clean AlN(10-10), surface N atom (bonded to 3 Al, and to Zr of the adsorbate; level with the adsorbate-free surface's top heavy atom; one of 2 alike) beside intact adsorbed ZrCl4, adsorbed at a surface density of 1.08 × 10¹⁴ per cm² / PBEsol ΔSCF on r2SCAN+rVV10 geometries (remark: its lab check passed, but had no case like this) / N 1s core-level binding energy (CLBE, from the surface's pre-adsorption vacuum level, aligned to one measured peak) 401.67 eV / N 1s binding energy shift relative to the substrate peak 0.31 eV
bare W(110), ordered monolayer of the thiol C4H10S (R-SH → RS* + ½ H2, R = butyl), 4.04 molecules per nm², 2 per cell / r2SCAN+rVV10 on rev-vdW-DF2 geometries (remark: this kind of calculation missed its lab check; such changes were mostly too negative) / ΔΦ -2.29 eV